First-principles data

| crystal | symmetry | case | method | remark | result |
|---|---|---|---|---|---|
| monoclinic MoSi$_{8}$V$_{2}$W | P2/m | Bi-for-Si substitution ($\mathrm{Bi_{Si}}$) (next to 1 Mo, 5 Si, 2 V and 2 W), 1/16 substitution | r2SCAN+SOC | doubtful: it includes the strain energy of another functional's geometry | substitution energy 3.66 eV |
| (0 1 0) orthorhombic AgNi$_{2}$Sn surface | Ama2 | film 9.6 angstroms in thickness | PET-OMat-S (machine-learned potential) | - | surface energy per unit area 0.87 J/m2 |
| (1 1 0) pyrite-type rhodium(IV) oxide surface | - | film 6.8 angstroms in thickness | DFT-PBEsol | - | surface energy per unit area 1.87 J/m2 |
| (1 0 0) tetragonal AsCaK surface | P4/nmm | film 12.7 angstroms in thickness | r2SCAN+D3(BJ) | - | ionisation energy 3.56 eV |